Simulation summary

formula  space group  case  theory  remark  result
In2Sn2Se5  Cm, No. 8  -  PBEsol  -  atomic volume 26.1 Å³/atom
Zn2SSe(11-20) surface  R3m, No. 160  film thickness 7.8 Å  LDA  doubtful: it includes the strain energy of another functional's geometry  surface energy per unit area 0.64 J/m2
scheelite-type zirconium germanate(001) surface  -  film thickness 10.5 Å  PBEsol  -  ionization potential (IP) 7.56 eV
Al4CuRu(101) surface  P4/mmm, No. 123  film thickness 6.7 Å  PBEsol  -  surface energy per unit area 1.39 J/m2